crystal; space group; system; theory; remark; result
ruthenium monosilicide (RuSi); Pm-3m, #221; substrate-free layer, 0.73 nm thick, parallel to the (100) plane, 5 atomic layers, Si-terminated on both sides, T = 300 K, transport along [010]; PBEsol on rescaled r2SCAN geometries; not checked against measurements; "width-normalized ballistic conductance 8.68 G₀/nm; specific ballistic conductance Gb/A 0.924 ×10¹⁵ S/m²; area-normalized ballistic conductance relative to bulk 2.03; conductivity relative to bulk at the same constant relaxation time 0.820; majority-spin fraction of the ballistic conductance 46 %"
aqueous-phase deprotonation step [TaCl(OH)₄(H₂O)] → [TaOCl(OH)₃(H₂O)]⁻ + H⁺; -; -; r2SCAN-D4/SMD//B3LYP-D4 with no outer waters and a literature proton hydration energy; "the same calculation in ωB97M-V/SMD missed its lab check; the method's mean absolute error on like measurements is 4.0 log units"; −log₁₀ Ka (T = 25 °C) 4.8